Calculated properties

elementary step SiIOCH3* + * → SiOCH3* + I* on NbSi2(10-12) with Si termination; harmonic transition-state theory on optB88-vdW//rev-vdW-DF2 (remark: the same calculation in rev-vdW-DF2 missed its lab check on barriers; the surface itself rearranges); lg(k_fwd/s⁻¹) at 200 °C 12.0; lg(k_fwd/s⁻¹) at 300 °C 12.4; lg(k_fwd/s⁻¹) at 400 °C 12.6
intermediate of the gas-phase protolysis Si(CH3)3(N(CH3)2) + HI → SiI(CH3)3 + HN(CH3)2, singlet spin state, no reacting bonds other than Si–N (old) and H–N (new); ωB97M-V//ωB97X-D3(BJ) (remark: not checked against measurements); relative enthalpy ΔH at 298 K (isolated reactants taken as zero) -69.2 kJ/mol